DFT results

crystal	space group	functional	remark	energy relative to the P42/mmc order [meV/atom]
BaSrHfTiO6	#47	r²SCAN	doubtful: it includes the strain energy of another functional's geometry	-2.569